Calculated properties

r2SCAN run on rhombohedral GaInZnO4 [R3m, No. 160], substitutional Co on the Zn site, ordered model, q = +1, spin moment 4 μB finished: shortest Co–O interatomic distance = 1.86 Å, bond-stretching force constant k between Co and its nearest O neighbor = 9.2 eV/Å², interatomic distance r(Co–O) to the 2nd through 3rd closest O atoms = 1.91 Å, k_stretch(Co–O) for the 2nd–3rd closest O atoms to Co = 6.7 eV/Å², Co–O distance (4th nearest O atom) = 1.94 Å, spring constant along the line from cobalt to the 4th closest oxygen atom = 5.4 eV/Å²